DFT-PBEsol run on CrSb2Zr5 [I4/mcm, no. 140] finished: formation enthalpy = -0.52 eV atom⁻¹
HSEsol run on Ag4In4NaTe16Zn7 [I-4, no. 82] finished: formation enthalpy = -0.45 eV atom⁻¹
DFT-r2SCAN run on LiPd2Tl [I4/mmm, no. 139] finished: formation enthalpy = -0.41 eV atom⁻¹
DFT-r2SCAN run on Lu2ZrO5 [Pnma] finished: formation enthalpy = -3.73 eV atom⁻¹
r2SCAN+rVV10 run on Ag8Hg16In7IrSe32 [P1, no. 1] finished: formation enthalpy = -0.30 eV atom⁻¹
r2SCAN+U run on Pb3Fe2Te2O12 [Cc] finished: formation enthalpy = -1.44 eV atom⁻¹
DFT-PBEsol run on Pt2Mo-type MoNi2 finished: formation enthalpy = -0.11 eV atom⁻¹
DFT-r2SCAN run on Cu2MgSe4Si [I-42m, no. 121] finished: formation enthalpy = -0.64 eV atom⁻¹
DFT-r2SCAN run on LuOs3B2 [P6/mmm] finished: formation enthalpy = -0.37 eV atom⁻¹
DFT-r2SCAN run on In24O56PV7 [Fmm2, no. 42] finished: formation enthalpy = -2.01 eV atom⁻¹
r2SCAN+U run on Mn2O5Sm [Pbam, no. 55] finished: formation enthalpy = -2.65 eV atom⁻¹
DFT-r2SCAN run on B2CoMo2 [Immm, no. 71] finished: formation enthalpy = -0.46 eV atom⁻¹
r2SCAN+rVV10 run on LaO4Sb [P21/c, no. 14] finished: formation enthalpy = -2.51 eV atom⁻¹
DFT-r2SCAN run on C4ScTa3 [Cmmm, no. 65] finished: formation enthalpy = -0.80 eV atom⁻¹
DFT-r2SCAN run on Sr3Cu2In3 [Cmcm] finished: formation enthalpy = -0.36 eV atom⁻¹
DFT-r2SCAN run on Ba4O12Ru3Ti [R-3m, no. 166] finished: formation enthalpy = -2.40 eV atom⁻¹
r2SCAN+rVV10 run on NiAs-type PtSn [P63/mmc, no. 194] finished: formation enthalpy = -0.62 eV atom⁻¹; vs measured: formation enthalpy = -117 kJ/mol (NiAs type, 298 K)
DFT-r2SCAN run on Ag2CaMg3 [P6/mmm, no. 191] finished: formation enthalpy = -0.18 eV atom⁻¹
r2SCAN+rVV10 run on ordered HgSiSb1.5P0.5 [C2, no. 5] finished: formation enthalpy = 0.09 eV atom⁻¹
DFT-r2SCAN run on ordered Mg0.5Cd0.5Te0.75Se0.25 [C2, no. 5] finished: formation enthalpy = -0.88 eV atom⁻¹
DFT-r2SCAN run on BBaCuLaO5 [P4bm, no. 100] finished: formation enthalpy = -2.73 eV atom⁻¹
DFT-PBEsol run on alpha-SeTi2 finished: formation enthalpy = -0.93 eV atom⁻¹
DFT-r2SCAN run on FeNb4Se8 [P63/mmc, no. 194] finished: formation enthalpy = -0.96 eV atom⁻¹
DFT-PBEsol run on Heusler Au2CeIn finished: formation enthalpy = -0.61 eV atom⁻¹